compound  space group  method  volume [Å³/atom]
monoclinic Li$_{2}$NbO$_{2}$N  C2/c  r2SCAN  9.6
Ta3Ru4Zn  Pmmm  r2SCAN  15.1